Computed values

Q: What does r2SCAN+rVV10 give for orthorhombic MnCd3Te4 [Pnma]?
A: The V/N is 33.8 Å3/atom.

Task: estimate the HSE06 result for PbF3 [R-3m].
Answer: calculated lowest direct bandgap 5.22 eV

Q: What does r2SCAN+D4 give for Ag2BiTeI3 [Pm]?
A: The magnetic moment is 0.00 μB per atom.

Q: What does r2SCAN+rVV10 give for rhombohedral Y4Ca5Te11 [R-3m]?
A: The crystallographic density Dx is 4.89 g/cc, the energy above the lowest-energy combination of other phases is 38 meV per atom and the E_coh per atom is 4.57 eV per atom.

Q: What does r2SCAN+rVV10 give for tetragonal BiBe2Ni4Mn3 [P4/nmm]?
A: The formation energy from the elements is -0.25 eV per atom.

Q: What does r2SCAN+rVV10 give for Sr2EuBiO6 [R-3] (remark: the magnetic order is undecided)?
A: The magnetic moment is 0.60 μB per atom.

Q: What does DD-RSH-CAM give for orthorhombic BeSiO3 [Ibam]?
A: The offset of the lowest direct gap above the band gap calculated with DD-RSH-CAM is 0.18 eV.

Q: What does r2SCAN give for Sr4Cr2W2O11 [I4/mmm]?
A: The largest atomic magnetic moment is 2.54 μ_B, the saturation magnetic polarisation Js is 0.00 T, the absolute spin polarisation at the Fermi level is 0.0 % and the energy change from FM to the most stable non-FM ordering is -188 meV per magnetic atom.

Q: What does r2SCAN give for orthorhombic Ga3Y2Ge [Pmm2]?
A: The formation energy from the elements is -0.76 eV per atom.

Task: estimate the HSE06 result for KTlNi2Cl6 [Fm-3m].
Answer: calculated lowest direct bandgap 3.17 eV

Q: What does r2SCAN give for tetragonal InPd2Th2 [P4/mbm]?
A: The V/N is 24.0 Å3/atom.

Task: estimate the r2SCAN+rVV10 result for monoclinic Ga2Sr3P4 [C2/c].
Answer: calculated band gap 1.39 eV

Task: estimate the r2SCAN+rVV10 result for CsLiMnTe2 [I-4m2].
Answer: formation energy from the elements -1.10 eV per atom

Task: estimate the r2SCAN+U result for triclinic MnP4O11 [P-1] (remark: the magnetic order is undecided).
Answer: largest atomic magnetic moment 4.27 μ_B, saturation magnetic polarisation Js 0.00 T and energy change from FM to the most stable non-FM ordering 0.0 meV per magnetic atom

Q: What does r2SCAN+D4 give for (Se2S6)(I2) [P2/c]?
A: The formation energy from the elements is 0.03 eV per atom.

Q: What does r2SCAN+D4 give for AlOSCl5 [P21/m]?
A: The crystal lattice energy is 64.5 kJ/mol.

Task: estimate the an optimally tuned hybrid (PBE-based) result for vacancy-ordered double perovskite cesium hexabromopalladate(IV) [Fm-3m].
Answer: tuned SR EXX fraction 36.1 % and WF spread Ω for the orbital used to tune the hybrid 3.37 Å²

Task: estimate the a test of r2SCAN+U's magnetic order (no splitting calculated) result for usovite-type Fe2CuCaBa2F14.
Answer: average altermagnetic spin splitting (HSE06) 0.000 eV

Q: What does r2SCAN+rVV10 give for monoclinic Cr2Cs3H3F6 [Cm]?
A: The crystallographic density Dx is 4.14 g/cc, the energy above the lowest-energy combination of other phases is 53 meV per atom and the E_coh per atom is 3.80 eV per atom.

Q: What does r2SCAN+rVV10 give for tetragonal TiRu2Sb [I4/mmm]?
A: The V/N is 15.3 Å3/atom.

Q: What does r2SCAN+U+rVV10 give for K3Fe2Br2Cl7 [C2/m]?
A: The largest atomic magnetic moment is 3.93 μ_B, the saturation magnetic polarisation Js is 0.00 T and the energy change from FM to the most stable non-FM ordering is -103 meV per magnetic atom.

Q: What does r2SCAN give for Mg2In2Se5 [P-3m1]?
A: The high-frequency dielectric constant ε∞ (r2SCAN) is 6.31.

Q: What does r2SCAN give for monoclinic Ag2TeI6 [C2/m]?
A: The V/N is 38.0 Å3/atom.

Task: estimate the r2SCAN+rVV10 result for tetragonal Zr2O3Te [P4/nmm].
Answer: crystallographic density Dx 6.46 g/cc, energy above the lowest-energy combination of other phases 35 meV per atom and E_coh per atom 6.92 eV per atom